Calculated properties

Crystal & Symmetry & System & Functional & Remark & Result \\
\hline
β-Si3N4(0001) with 6.0 NH2 and 6.0 NH per nm² & - & F atom (bonded to Ti; accepting an H bond from N; one of 2 alike) of intact adsorbed TiF4, coverage 0.67 per nm² & r²SCAN ΔSCF on r²SCAN+rVV10 geometries & not checked against measurements & F 1s binding energy shift relative to F bonded to Ti in gas-phase TiF4 -3.59 eV; F 1s CLS in the initial-state approximation, relative to F bonded to Ti in isolated TiF4 molecules -2.16 eV; final-state component ΔE_final of the F 1s shift from F bonded to Ti in TiF4 gas -1.43 eV \\
amorphous HfO2 with 6.7 OH per nm² & - & F atom (bonded to Xe; accepting an H bond from O) of intact adsorbed XeF2, coverage 0.84 per nm² & PBEsol ΔSCF on r²SCAN+rVV10 geometries & not checked against measurements; one small patch, and a learned potential made the glass; at best metastable, as a reacted form is lower; less sure, as electrons probably drifted into a level that the hole pulls down & F 1s binding energy shift relative to F bonded to Xe in gas-phase XeF2 -1.55 eV \\
Ru(0001), with a quarter layer of O in hcp hollows (2×2) & - & F atom (bonded to Ru of the surface) of intact adsorbed ClF3, coverage 0.99 per nm² & PBEsol ΔSCF on r²SCAN+rVV10 geometries & not checked against measurements; partly dissociated, with a bond stretched by over 18%; at best metastable, as a reacted form is lower & ΔEB(F 1s) vs. ClF3(g) (F bound to Cl, 1.71 Å from its heavy neighbor) after adding the work function Φ of the adsorbate-free surface -4.36 eV \\
clean (100)-oriented TiN surface & - & F atom (bonded to C, and to Ti of the surface; one of 2 alike) of intact adsorbed hexafluorobutadiene, coverage 0.86 per nm² & RPBE ΔSCF on r²SCAN+rVV10 geometries & not checked against measurements; partly dissociated, with a bond stretched by over 18%; at best metastable, as a reacted form is lower & ΔEB(F 1s) vs. C4F6(g) (F bound to C, 1.31 Å from its heavy neighbor) after adding the work function Φ of the adsorbate-free surface -6.61 eV \\
amorphous SiO2 after drying, with 1.4 free OH/nm² and exposed, strained Si centers & - & F atom (bonded to Hf, and to Si of the surface) of intact adsorbed HfF4, coverage 0.69 per nm² & r²SCAN ΔSCF on r²SCAN+rVV10 geometries & not checked against measurements; one small patch, and a learned potential made the glass; the surface is metastable, as it has a lower form; partly dissociated, with a bond stretched by over 18%; at best metastable, as a reacted form is lower & F 1s binding energy shift relative to F bonded to Hf in gas-phase HfF4 0.19 eV; F 1s CLS in the initial-state approximation, relative to F bonded to Hf in isolated HfF4 molecules 0.84 eV; final-state component ΔE_final of the F 1s shift from F bonded to Hf in HfF4 gas -0.65 eV \\
monoclinic IGZO & P2/m, no. 10 & F–Sn defect pair (F_i–Sn_Ga), Ga and Zn ordered in rows, charge 0, atom: F with 1 Sn at 2.03 Å, 2 Zn at 2.04 Å and 6 O at 2.38 to 2.45 Å, part of the defect & PBEsol ΔSCF on r²SCAN geometries & such values missed their lab check, which had only other elements & F 1s core-level binding energy shift relative to substitutional F on the O site in charge state +1 -1.24 eV \\
clean Si(100)-p(2×2) with buckled dimers & - & F atom (bonded to Si; one of 2 alike) of intact adsorbed SiF2, coverage 0.85 per nm² & PBEsol ΔSCF on r²SCAN+rVV10 geometries & not checked against measurements & F 1s binding energy shift relative to F bonded to Si in gas-phase SiF2 -2.30 eV \\
bare Mo(110) & - & F atom (bonded to Si) of intact adsorbed SiF4, coverage 0.89 per nm² & r²SCAN ΔSCF on r²SCAN+rVV10 geometries & not checked against measurements; at best metastable, as a reacted form is lower & chemical shift of the fluorine 1s binding energy relative to fluorine bonded to silicon in SiF4 vapour, corrected by adding the work function of the adsorbate-free surface -4.01 eV; initial-state contribution to the F 1s core-level shift relative to F bonded to Si in gas-phase SiF4, with the work function of the adsorbate-free surface added -1.33 eV; F 1s final-state shift (screening part only) vs. Si-bonded F in SiF4(g), after adding the adsorbate-free surface work function -2.68 eV \\